Computed values

| Formula | Space group | Case | Functional | Energy of substitution [eV] |
|---|---|---|---|---|
| tetragonal MoCoNi2Si5 | I-4m2 | Re_Mo defect, sublattice concentration 1/5 | DFT (PBEsol) | 0.7 |